Computed values

r²SCAN+rVV10 predicts that an isolated slab with 2 metal-atom layers built from bulk P21/c Hf0.5Zr0.5O2 in the (-111) orientation (plane-by-plane Hf/Zr ordering, uncovered surfaces) (remark: not checked against measurements) has a surface stress f along the 6.73 Å cell axis (f > 0 for tension) of 3.70 N/m, a surface stress component perpendicular to the 6.73 Å axis (positive in tension) of 2.45 N/m and an absolute shear surface stress along the 6.73 Å lattice vector of 0.02 N/m.